Calculations on a Ni atom occupying a Zr lattice site in Zr$_{3}$O in P6$_{3}$22, hexagonal (substituted fraction x = 1/18) with optB88-vdW (remark: doubtful: it includes the strain energy of another functional's geometry) yield a substitutional energy of 1.18 eV.

Calculations on the (010) face of La$_{2}$RuFeSi$_{4}$ in Amm2, orthorhombic (10.5 Å slab) with DFT-r2SCAN (remark: doubtful) yield a WF of 3.59 eV.

Calculations on the (11$\bar{2}$0) face of TiNb$_{2}$Ru$_{3}$ in P$\bar{3}$m1, trigonal (8.8 Å slab) with vdW-DF3-opt1 (remark: doubtful) yield a density of states N(E) averaged over approximately E$_{F}$ ± 0.2 eV of 0.657 states/eV per atom.

Calculations on an O atom occupying a C lattice site (site 3 of 5) in HfZr$_{3}$MoC$_{5}$ in R3m, rhombohedral (substituted fraction x = 1/15) with BEEF-vdW yield a density of states N(E) averaged over approximately E$_{F}$ ± 0.4 eV of 0.264 states/eV per atom.

Calculations on the (001) face of YRu$_{4}$P$_{2}$ in P4$_{2}$/mnm, tetragonal (9.4 Å slab) with DFT-r2SCAN yield a WF of 4.22 eV.

With DFT-r2SCAN, we obtain for the (111) face of Mg$_{2}$Sc$_{6}$N in Fm$\bar{3}$m, cubic (10.4 Å slab) a surface energy per unit area of 1.29 J m-2.

With GFN1-xTB (tight binding), we obtain for a neutral Si vacancy (site 3 of 11) in Ge4Si11C in Cm (32-atom cell) a density of states N(E) averaged over approximately E$_{F}$ ± 0.4 eV of 0.319 states/eV per atom.

Calculations on Cd substituting for Au in Pd2Au in I4/mmm (1 in 9) with HSEsol yield a density of states N(E) averaged over approximately E$_{F}$ ± 0.4 eV of 0.653 states/eV per atom.